Simulation summary

GGA-PBE run on gamma-silicon nitride finished: energy per atom referenced to the I-43d structure = 41.40 meV atom⁻¹